Calculated properties

formula; system; method; remark; result
reaction Ru(cymene)(chd)* + O* → Ru(cymene)* + cyclo[CH(O)CH2CH2CHCHCH]* on Ru(10-15) precovered with 5.9 O per nm²; 1.69 nm² cell, chd: 1,3-cyclohexadiene, cymene: p-cymene; rev-vdW-DF2; "this method missed its lab check on clean surfaces' barriers; the layer rearranges into a higher form than its reference, and a lower one may exist; an adsorbate's ring lies on the surface, and has nearly left its metal; an adsorbed state may be short-lived; it may split as it lands; the barrier may be far too high, as the path may not begin at the reactant's lowest pose; the search may have missed a lower arrangement of the layer; a lower path, on which other bonds change too, may exist; an earlier saddle may be higher"; E_a relative to separately adsorbed reactants 2.19 eV
reaction NiCl2* + H* → NiCl* + HCl* on Ni-terminated δ-Ni2Si(100) (axes b < a < c) precovered with 11.5 H per nm²; 1.05 nm² cell; rev-vdW-DF2; "this method missed its lab check on clean surfaces' barriers; the layer rearranges into a higher form than its reference, and a lower one may exist; the path's real top is probably higher; only an estimate, as no saddle converged"; "E_a relative to separately adsorbed reactants 0.44 eV; E_TS(covered) − E_TS(clean), both relative to the gas phase 0.89 eV"
the reaction CH3C* + O* → CH2C* + OH* on Ir(100); -; optB88-vdW//rev-vdW-DF2; the same calculation in rev-vdW-DF2 missed its lab check; E_a relative to separately adsorbed reactants 0.90 eV
Si₃H₈* + Br* → SiH₃SiH₂SiH₂* + HBr* on Si-terminated tetragonal WSi₂(112) at a precoverage of 6.4 Br/nm²; 1.24 nm² cell; RPBE//rev-vdW-DF2; "the surface itself rearranges; the layer rearranges into a higher form than its reference, and a lower one may exist; the layer has a lower arrangement that the search missed; the barrier may be too high, as the path starts above the reactants' lowest state"; E_a relative to separately adsorbed reactants 2.96 eV
Ni(TMEDA)Cl₂* + Al(CH₃)₃* → Ni(TMEDA)Cl* + Al(CH₃)₃Cl* on Al-terminated Ni₂Al₃(101̄1); tmeda: tetramethylethylenediamine; optB88-vdW//rev-vdW-DF2; "the same calculation in rev-vdW-DF2 missed its lab check; only an estimate, as no saddle converged"; E_a relative to separately adsorbed reactants 0.81 eV
reaction Rh(EtCp)(chd)* + O* → Rh(chd)* + cyclo[C(CH2CH3)CH(O)CHCHCH]* on Rh(100); chd: 1,3-cyclohexadiene; rev-vdW-DF2; "this method missed its lab check; the path may rise further; only an estimate, as no saddle converged"; E_a relative to separately adsorbed reactants 0.53 eV
reaction Al(N(CH3)2)3* + ZrCp2Cl2* → Al(N(CH3)2)3Cl* + ZrCp2Cl* on Al-terminated D023-ZrAl3(110); -; rev-vdW-DF2; this method missed its lab check; E_a relative to separately adsorbed reactants 1.24 eV
reaction Pt(CH3)3(Cp)* + H* → Pt(CH3)2(Cp)* + CH4* on Pt(111); -; RPBE//rev-vdW-DF2; -; E_a relative to separately adsorbed reactants 1.31 eV